Calculated properties

transition-state theory on HSE06-D3(BJ)//r²SCAN+rVV10 predicts that the reaction SiH3CH3(g) → SiH2CH3* + H* (dissociative adsorption) at two neighbouring top atoms (bare Si and bare Si) on otherwise H-covered Si(111) (1.15 nm² cell) (remark: r2SCAN+rVV10 missed its lab check on barriers) has a log10 r (r in s⁻¹ per free site), from the gas phase at 1 Torr and 400 °C of 3.3, a log10 r (r in s⁻¹ per free site), from the gas phase at 1 Torr and 600 °C of 3.0, a log10 r (r in s⁻¹ per free site), from the gas phase at 1 Torr and 800 °C of 2.9, a log10 r (r in s⁻¹ per free site), from the gas phase at 1 Torr and 1000 °C of 2.9, a common logarithm of the rate constant in s⁻¹ for the adsorbed reactant to cross the barrier at 400 °C of 10.7 and a common logarithm of the rate constant in s⁻¹ for the adsorbed reactant to cross the barrier at 600 °C of 11.0.
B2GP-PLYP-D3(BJ)//ωB97X-D3(BJ) gives the gas-phase dissociative electron attachment e⁻ + IrCp(CNMe) → IrCp + CNMe⁻ (as loosely held pieces) (CNMe: methyl isocyanide) (remark: not checked against measurements; a ground state's spin is unsure) a minimum energy thermochemically required for the reaction at 0 K of 3.27 eV.
r²SCAN+rVV10 gives a full inhibitor layer of acetylacetone (enol) (bound by Hacac → C5H7O2* + H*) on clean TiSi₂(001) with the C54 structure (lateral cell area 1.57 nm², 2.6 molecules per square nanometre) (remark: the slab has a lower form) a mean O-Ti bond length to the surface of 1.98 angstrom, a mean C-Si bond length to the surface of 2.05 angstrom, a mean O-Si bond length to the surface of 1.78 angstrom, a mean Bader charge summed over the atoms of a molecule's largest adsorbed fragment of -1.13 e and a Δμ per cell vs. the uninhibited surface (positive for positive end outward) of 0.87 e Å.
PBE0-D3(BJ)//ωB97X-D3(BJ) predicts that the gas-phase dissociation W(CO)5(PH3) → W(CO)4(PH3) + CO (remark: not checked against measurements) has a BDE(0 K) of 2.09 eV.
LAK on r²SCAN geometries predicts that an O atom (bonded to 1 Ga and 3 Zn; 3.22 Å from the defect) at an O vacancy (charge 0; the missing O was bonded to 4 Zn; nearest metals Zn at 1.5 Å, Zn at 1.7 Å, Zn at 2.0 Å, Zn at 2.1 Å and Zn at 2.8 Å) in amorphous Ga-Zn-O with Ga:Zn = 1:5 (remark: such values missed their lab check; a learned potential made the glass) has a ¹⁷O quadrupole coupling C_Q (eQV_zz/h) of -1.60 MHz.
HISS gives an O vacancy with added 2 H near the interface of amorphous Al2O3 on amorphous InGa3Zn2O8 (4.9 Å into the amorphous InGa3Zn2O8 from interface 1) (remark: one site in one model; the glass itself may hold the carrier; the passivant doesn't stay bonded at the defect; includes a wider rearrangement of the stack; an unsure charge correction; the same calculation in HSE06 missed its lab check) an ε(+3/+2) − E_VBM, a-InGa₃Zn₂O₈ of 3.35 eV.
DD-r²SCAN predicts that O on C's site next to interstitial H in 4H-SiC (P63mc) (in its lowest form at each charge) (remark: the pair may not be bound; not checked against measurements) has a (+3/+1) defect level above the top of the valence band of 0.46 eV, a pressure dependence of the (+3/+1) level above E_V, d(E_T − E_V)/dP of 7 meV/GPa and a pressure dependence of the (+3/+1) level depth below E_C, d(E_C − E_T)/dP of -4 meV/GPa.
B2GP-PLYP-D3(BJ)//ωB97X-D3(BJ) predicts that gaseous MoO2Me (name: methyldioxomolybdenum) (remark: not checked against measurements; a ground state's spin is unsure; spin-contaminated) has a vertical photodetachment energy of the anion of 2.42 eV.
PBEsol + Boltzmann transport with a constant mean free path gives hexagonal LaPdCd (P6̄2m, hexagonal) (crystal structure from r2SCAN) (remark: the same calculation in r2SCAN missed its lab check) a Hall carrier concentration n_H at 295 K (from the magnitude of the mean R_H) of 4.00 ×10²² cm⁻³ and a Hall mobility μ_H at 295 K per nanometer of mean free path of 0.877 cm²/(V s).
r2SCAN meta-GGA predicts that Lu-substituted GaN in the layered hexagonal phase, kept flat, with Lu at 8.33% cation-site occupancy (epitaxially strained to the (0001) plane of the wurtzite phase at -3% biaxial strain, single Ga₄₄Lu₄N₄₈ SQS) (remark: not checked against measurements) has a lattice constant a of 3.131 angstrom and a c lattice parameter of 5.954 angstrom.
HSE06-D3(BJ)//r²SCAN+rVV10 predicts that the reaction O-H* + SiMe3Cl → O-SiMe3* + HCl (SiMe3Cl = chlorotrimethylsilane) on amorphous SiO₂ with 4.1 OH per 100 Å² of surface (supercell area of 1.45 nm²) (remark: r2SCAN+rVV10 missed its lab check on barriers; one patch of a glass that a learned potential made; the slab has a lower form) has a ΔE‡ (from the adsorbed state) of 1.56 eV and an apparent barrier (transition state vs. separated reactants) of 0.58 eV.
ωB97M-V//ωB97X-D3(BJ) gives the dissociative attachment process e + IrFCl₂ → Cl + IrFCl⁻ in the gas phase (remark: not checked against measurements) a minimum energy thermochemically required for the reaction at 0 K of -0.35 eV.